Computed values

Q: What does r²SCAN with HSE06 band edges give for Li incorporated on the Cd sublattice in wurtzite-stannite Cu₂CdSiS₄?
A: The acceptor ionization energy (0/1-) is 0.13 eV and the (0/1-) defect level below the bottom of the conduction band is 2.20 eV.